At the r²SCAN+rVV10 level, the band of the antisymmetric C-H stretch of CH3 bonded to Si (4 modes per cell) at the reacting site after the step O-H* + SiMe3(NEt2) → O-SiMe2(NEt2)* + CH4 on α-cristobalite SiO2(101) surface with 4.9 single silanol groups per nm² (1.6 nm² surface cell) (remark: the product may have lower forms) shows a mean length of the stretching bonds of 1.094 Å and a Cartesian force constant between the bond's two atoms (along the bond) of 30.2 eV/Å².
According to HSE06, the C–vacancy complex (C_O–V_O) in monoclinic hafnium dioxide (O sites: CN = 4 to Hf, d_avg = 2.20 Å, and CN = 3 to Hf, d_avg = 2.08 Å, M = 1 μB (q = +1), 0 μB (q = 0)) (remark: one charge is never the lowest (negative U); the host also self-traps holes; from an extrapolated curve; such barriers missed their lab check, and real ones can be far lower) has a classical capture barrier from the configuration-coordinate curves (hole capture at charge 0) of 0.52 eV.
At the r²SCAN+rVV10 level, the reaction P-O + HBr → P-Br + H-O of one molecule with one P-O bond in P-doped amorphous SiO2 (PSG) with eight Si atoms for every P atom (simulation cell Si32P4O74) (transition state of attack on P bonded to 4 O at one representative 1.54 Å bond, leaving O bonded to 1 P and 1 Si, 157° bond angle at that O) (remark: the glass is a bond-switching model) shows a distance from the attacked P to the leaving O of 1.80 Å, a distance from the attacked P to the molecule's Br of 2.76 Å, a distance from the molecule's Br to the transferred H of 2.01 Å and a distance from the leaving O to the transferred H of 1.01 Å.
At the RPBE//rev-vdW-DF2 level, *RhH(CO)4 → *Rh(CO)4 + *H on Rh(111) predosed with oxygen to 7.9 atoms nm⁻² (supercell area of 1.01 nm²) (remark: the layer rearranges into a higher form than its reference, and a lower one may exist; the search may have missed a lower arrangement of the layer; the saddle is mainly another motion than the bond's breaking; it binds differently on the clean surface; the clean surface's value is doubtful) shows an energy of the transition state less that on the clean surface, both relative to the gas of 2.51 eV.
At the optB86b-vdW on r²SCAN geometries level, Bi on N's site in MoN (Pnma) (remark: not checked against measurements; the perfect host can distort, which makes this less sure) shows a solution energy (against bulk Bi and N2) of 10.80 eV.
At the r²SCAN ΔSCF level, an In atom (neighbours O at 2.08, 2.10, 2.16 and 2.20 Å; H at 1.88 Å; nearest metal In at 3.23 Å; 1.88 Å from the defect) at an O vacancy holding one H (charge +1; as H on metal; the missing O was bonded to 3 In; nearest metals In at 2.1 Å, In at 2.2 Å, In at 2.3 Å, In at 3.1 Å and In at 3.2 Å) in In2O3 in the amorphous state (remark: not checked against measurements; a learned potential made the glass; without the cell's charged background, about 0.2 eV higher per unit of positive charge) shows a core-level In 3d binding-energy shift (relative to its element's mean in the defect-free film) of 0.06 eV.
According to collision-limit rate theory on PW6B95-D3(BJ)//ωB97X-D3(BJ), the gas-phase protolysis Co(acac)2 + HN(CH3)2 → Co(N(CH3)2)(acac) + Hacac (Hacac: acetylacetone (enol), acac: acetylacetonate) (remark: the same calculation in ωB97M-V missed its lab check on rates; no saddle was found, and the real rate may be far lower) has a log10 of an upper bound on the rate constant in cm³ molecule⁻¹ s⁻¹ (100 °C, high-pressure limit) of -29.0, a log10 of an upper bound on the rate constant in cm³ molecule⁻¹ s⁻¹ (200 °C, high-pressure limit) of -24.5, a log10 of an upper bound on the rate constant in cm³ molecule⁻¹ s⁻¹ (300 °C, high-pressure limit) of -21.6 and a log10 of an upper bound on the rate constant in cm³ molecule⁻¹ s⁻¹ (400 °C, high-pressure limit) of -19.5.
According to LAK on r²SCAN geometries, a Ga atom (bonded to 4 O; 3.00 Å from the defect) at an O vacancy (charge 0; the missing O was bonded to 2 In, 1 Ga and 1 Zn; nearest metals Ga at 1.6 Å, In at 1.9 Å, Zn at 2.3 Å, In at 2.7 Å and Ga at 3.0 Å) in amorphous In-Ga-Zn-O (In:Ga:Zn = 1:1:2) (remark: such values missed their lab check; a learned potential made the glass; includes a lasting rearrangement of the glass) has a quadrupole coupling C_Q of ⁷¹Ga of 9.8 MHz.
At the RPBE level, the Ni_Ru substitution at the CSL Σ9 (221)[1-10] symmetric tilt boundary in RuAl (CsCl structure) (one segregated atom for every 0.80 nm² of boundary) (remark: not checked against measurements) shows a segregation energy from a substitutional site in bulk RuAl (negative if bound) (most stable site) of -0.01 eV.
At the r²SCAN+rVV10 level, a C atom (bonded to 2 H, C and Zn, and to Al of the surface; C-C 1.57 Å, C-Zn 1.96 Å, C-surface Al 2.20 Å) of intact adsorbed ZnEt2 on AlN(0001) with a 3:4 ratio of adsorbed F to top-layer Al (θ = 1.00 nm⁻²) (remark: the slab has an unscreened polarization field; at best metastable, as a reacted form is lower; a bond of the surface opens) shows a shortest bond length C-H of 1.09 Å, a longest bond length C-H of 1.10 Å and a height above the adsorbate-free surface's top heavy atom of 0.4 Å.
At the r²SCAN+rVV10 with PBEsol's Born charges and ε∞ level, Sn-substituted perovskite SrZrO3 (6 Sn on Zr sites per 8 formula units) (one SQS supercell relaxed to zero stress, P21/m symmetry, a_pc ≤ b_pc ≤ c_pc, monodomain, fixed-strain response at T = 0 K) (remark: this method missed its lab check) shows a lowest principal static permittivity of 16.7, a middle principal static permittivity of 19.7 and a highest principal static permittivity of 19.7.
According to rev-vdW-DF2, the CH3NC(CH3)NC adsorbate on Co(0001) (remark: this method missed its lab check) has a formation energy (against CH4(g), NH3(g) and H2(g)) of 4.30 eV.
According to PBEsol on HSE06 geometries, an O vacancy with 2 Al in place of Zr and Hf beside it (charge -2; 0.8 Å into the orthorhombic Hf0.5Zr0.5O2 from the interface; nearest its centre are Al at 1.9 Å, O at 1.9 Å and Al at 2.2 Å) in a stack of orthorhombic Hf0.5Zr0.5O2(100)/amorphous SiO2 stack (remark: atoms' shifts narrowly missed their lab check; one small model of the interface; the alloy is an ordered stand-in; includes a wider rearrangement of the stack; atoms move off their sites) has an initial-state O 1s binding-energy shift caused by the defect (one atom 1.9 Å from the defect's centre) of -1.03 eV, an initial-state O 1s binding-energy shift caused by the defect (one atom 2.2 Å from the defect's centre) of 0.01 eV, an initial-state O 1s binding-energy shift caused by the defect (one atom 2.3 Å from the defect's centre) of -0.41 eV, an initial-state O 1s binding-energy shift caused by the defect (one atom 2.5 Å from the defect's centre, the lower in value of 2 sorts there) of -0.61 eV, an initial-state O 1s binding-energy shift caused by the defect (one atom 2.5 Å from the defect's centre, the higher in value of 2 sorts there) of 0.17 eV and an initial-state O 1s binding-energy shift caused by the defect (one atom 2.6 Å from the defect's centre) of -0.44 eV.
At the r²SCAN level, an O atom (bonded to 2 In and 2 Zn; 3.43 Å from the defect) at an O vacancy (charge 0; the missing O was bonded to 4 In; nearest metals In at 1.7 Å, In at 2.0 Å, In at 2.5 Å, In at 2.9 Å and Zn at 3.7 Å) in amorphous In-Ga-Zn oxide (In:Ga:Zn = 10:1:1) (remark: such values missed their lab check; a learned potential made the glass) shows a quadrupole coupling C_Q of ¹⁷O of 1.69 MHz and a field-gradient asymmetry η of 0.24.
At the PBE0-D3(BJ)/SMD//B3LYP-D4 level, hydrolysis of the Si-N bond of Si(NH2)2-NH in ring Si(NH2)2NH(SiH2NH)3, a cluster model of silicon nitride, in water (associative mechanism, in pure water, 3 extra water molecules treated explicitly) (remark: this method missed its lab check; ωB97M-V's Si-N barriers are far below those from measured etch rates) shows a Gibbs energy barrier at 25 °C (largest rise from the reactants or any minimum reached first) of 76.9 kJ/mol and a log10 of the Eyring rate per bond in s⁻¹ (25 °C, in pure water) of -0.7.
According to LAK on r²SCAN geometries, a Zn atom (with a share of the trapped electrons; neighbours O at 2.06, 2.16, 2.17 and 2.26 Å; nearest metal Ga at 2.60 Å; 1.94 Å from the defect) at an O vacancy holding one H (charge -1; as H on metal; the missing O was bonded to 2 Ga and 1 Zn; nearest metals Ga at 1.4 Å, Zn at 1.9 Å, Ga at 2.3 Å, Ga at 3.0 Å and Zn at 3.4 Å) in InGaZnO4 in the amorphous state (remark: such values missed their lab check; a learned potential made the glass; it may ionize in a larger cell; metals trap two of the electrons, and in HSE06 such forms are almost never as stable as charge +1) has a quadrupole coupling C_Q of ⁶⁷Zn of -15.2 MHz and a field-gradient asymmetry η of 0.73.
At the B3LYP-D4/C-PCM level, the second intermediate in the aqueous cleavage of the Si-Si bond of SiF3-Si(SiH3)2GeH3 (a cluster model of SiGe) by F⁻ (3 further explicit waters, etchant at 1 mol/L, associative path; at this point: adduct) shows a Si-Si distance (bond to the leaving group) of 2.420 Å, a Si-O distance (new bond) of 1.981 Å and an angle between the new bond and the bond to the leaving group of 92 degrees.
According to RPBE-D3//r²SCAN+rVV10, BCl3 adsorbate on a hydroxylated monoclinic ZrO2(001) surface with a bridging OH coverage of 7.5 per nm² (not dissociated, surface concentration 0.93E14 cm-2) (remark: not checked against measurements) has an adsorption energy (negative if bound) of -1.47 eV.
According to r²SCAN molecular dynamics, the Sb recoil in cubic aluminum antimonide (F-43m) ([-0.2 -1 -0.57] recoil in a 144-atom cell at 0 K, 4-fold Al coordination, launched 29° from the vector to a bonded neighbour, initial line of flight passing 1.3 Å from the Al atom 2.3 Å ahead) (remark: not checked against measurements) has an energy stored in the relaxed damage (after a recoil of 17.2 eV) of 4.64 eV.
At the transition-state theory with Eckart tunneling on PBE0-D3(BJ)//ωB97X-D3(BJ) level, the reaction Ti(CH3)Cl3(g) + SiH2Cl2(g) → Ti(SiHCl2)(CH3)Cl2(g) + HCl(g) (remark: not checked against measurements) shows a log10 of the rate constant in cm³ molecule⁻¹ s⁻¹ (100 °C, high-pressure limit) of -38.8, a log10 of the rate constant in cm³ molecule⁻¹ s⁻¹ (200 °C, high-pressure limit) of -33.8, a log10 of the rate constant in cm³ molecule⁻¹ s⁻¹ (300 °C, high-pressure limit) of -30.5 and a log10 of the rate constant in cm³ molecule⁻¹ s⁻¹ (400 °C, high-pressure limit) of -28.2.
At the HSE06-D3(BJ)//r²SCAN+rVV10 level, the reaction Al(OiPr)2* + iPrOH(g) → Al(OiPr)3* + H* (on O) at a top Al atom (originally bonded to 3 O) on clean (0001) facet of α-Al2O3 (1.37 nm² supercell) (remark: not checked against measurements) shows a reaction energy of the ligand's uptake of -3.49 eV.
At the r²SCAN level, a near-interface O vacancy complexed with 2 F atoms at a-Al2O3/β-Ga2O3(-201) (d_int = 0.7 Å (in a-Al2O3, from interface #2)) (remark: one site in one model; shallow levels aren't counted; includes a wider rearrangement of the stack) shows a stable charge with the Fermi level at the VBM of β-Ga2O3 of 1 e and a stable charge with the Fermi level at the CBM of β-Ga2O3 of 0.00 e.
At the r²SCAN+rVV10 level, the band of the N-H stretch of NH bonded to two Si (one mode per cell) at the reacting site before the step N-HfCl(NH2)2* + NH3 → N-Hf(NH2)3* + HCl (earlier: HfCl4 binds at N-H and loses Cl as HCl, then NH3 replaces the grafted group's Cl with NH2, releasing HCl (twice)) on β-Si3N4(0001) with 6.0 NH2 and 6.0 NH per nm² (1.5 nm² cell) (remark: such values missed their lab check in r2SCAN+rVV10) shows a harmonic wavenumber of 3438 cm-1, an anharmonic wavenumber (Morse estimate) of 3269 cm-1 and a harmonic wavenumber with D in place of H of 2512 cm-1.
According to RPBE//rev-vdW-DF2, the dissociation of adsorbed CH3CH2OH into adsorbed CH3CHOH and H on PF3-precovered Ir(111) (2.9 PF3 per nm²) (supercell area of 1.03 nm²) (remark: any barrier to entering the layer is left out) has an energy of the transition state relative to the gas-phase reactant of 0.85 eV.
At the PBE0-D3(BJ)/SMD//B3LYP-D4 level, the aqueous cleavage of the Ti-N bond of Ti(OH)3-NHTi(OH)3 (a cluster model of the oxidised surface of a nitride of Ti) by HBr (3 further explicit waters, etchant at 1 mol/L, its parts already together, a path on which the metal first binds the new group) (remark: this method missed its lab check; the change with temperature is unreliable; rough, as its top isn't a saddle; the metal has fewer neighbors than in many solids, so may react far more easily than its film; the metal may hold too few waters; ωB97M-V's barriers on metals are below measured ones; forms with a further bridge, which can be much lower, were left out) shows a log10 of the Eyring rate per bond in s⁻¹ (80 °C, 1 mol/L of preassociated etchant) of 9.0.
According to rev-vdW-DF2, AlH(CH3) adsorbed on Al/Ni-terminated NiAl(110) precovered with 3.0 Me-amd per nm² (1.64 nm² cell, Me-amd: N,N'-dimethylacetamidinate) has a net Bader charge on the adsorbate of 0.75 e, a work function change on adsorption of -0.04 eV and a highest harmonic wavenumber of the adsorbate of 3019 cm-1.
At the GGA-PBEsol level, Fe on W's site at the 1/2⟨111⟩ 71° mixed dislocation in W (Im-3m) (Burgers vector 1/2⟨111⟩, line along ⟨111⟩, glide plane (110), one defect per 8.2 Å of line) (remark: the same calculation in r2SCAN missed its lab check) shows a binding energy to the dislocation (positive if they attract) of 1.30 eV.
At the PBEsol on HSE06 geometries level, the Pt–Li complex (Pt_Si–Li_i) in silicon (charge 0, spin 1/2, about C1 symmetry, nucleus: Si with 1 Pt at 2.35 Å, 3 Si at 2.35 to 2.39 Å and 1 Li at 2.66 Å, 2.35 Å from the atom with the most spin) (remark: the ground state is unsure) shows a net spin on the atom (in its Voronoi cell) of 0.098 electrons.
According to r²SCAN+rVV10, a ferroelectric Pca2_1 Hf0.5Zr0.5O2(001) film sandwiched between O-terminated IrO2(100) electrodes under short-circuit conditions (6 cation planes thick, ordered alloy, rutile IrO2 strained to fit the film, abrupt single-domain model, polarization counted from cubic fluorite, polarity named as it started, at the interface that the polarization points away from) (remark: not checked against measurements; the film distorted out of its phase; the film reconstructed here) has an areal density of contacts from the film's Hf to the electrode's Ir of 6.3 per nm², a shortest length of contacts from the film's Hf to the electrode's Ir of 3.02 Å and a mean length of contacts from the film's Hf to the electrode's Ir of 3.19 Å.
According to DD-RSH-CAM, Ta on Ge's site in Ge4SeS3 (P-1) (an ordered alloy, on the 2i site with 3 S neighbours at a mean 2.44 Å) (remark: spin-orbit coupling matters here, and is left out; less sure for a partly filled d or f shell) has a transition level above valence band (+2/+1) of 0.35 eV, a transition level below conduction band (+2/+1) of 1.22 eV, a transition level above valence band (+1/0) of 0.70 eV, a transition level below conduction band (+1/0) of 0.87 eV, a transition level above valence band (0/-1) of 1.16 eV and a transition level below conduction band (0/-1) of 0.41 eV.
According to HSE06 on r²SCAN geometries, hafnium-doped Ga2O3 in the α (R-3c) phase (Hf on 3.12% of Ga sites, 1.3×10²¹ Hf atoms per cm³) (neutral dopants on a regular lattice, r2SCAN cell of the dopant-free crystal, SOC off) (remark: not checked against measurements) has a number of free electrons per dopant of 1 and a computed band gap of the undoped host of 4.616 eV.
According to r²SCAN, Te on C's site in C (Fd-3m) (charge +1, 1 unpaired electron) has a displacement of Te from the lattice site of 0.15 Å.